{"compound": "rhombohedral ScZnGaO4", "space_group": "R3m, No. 160", "method": "LDA", "mean electron mass [electron masses]": 0.35}
{"compound": "rhombohedral SrCN2", "space_group": "R-3m, No. 166", "system": "on the lattice of CaCN2", "method": "PBEsol", "mean electron mass [electron masses]": 0.56}
{"compound": "Sc3GaAlN5", "space_group": "I4mm", "system": "+1.5% biaxial strain in the (001) plane, other dimensions held", "method": "PBEsol", "remark": "doubtful: the gap is so narrow that the bands may be inverted", "mean electron mass [electron masses]": 0.23}
{"compound": "In3GaSe3S", "space_group": "P3m1", "method": "GLLB-SC", "mean electron mass [electron masses]": 0.12}
{"compound": "n = 2 Ruddlesden–Popper Sr3Ti2O7", "method": "PBE", "mean electron mass [electron masses]": 0.62}
{"compound": "WSeTe", "system": "two-dimensional (2D) nanosheet, +1% biaxial strain in its plane", "method": "PBE", "mean electron mass [electron masses]": 0.35}
{"compound": "Ba2InNbO6", "space_group": "P4/mmm", "system": "+3% biaxial strain in the (001) plane", "method": "revPBE", "mean electron mass [electron masses]": 0.48}
{"compound": "rhombohedral Cd3SSe2", "space_group": "R3, No. 146", "system": "+2% biaxial strain in the (0001) plane", "method": "r²SCAN", "mean electron mass [electron masses]": 0.11}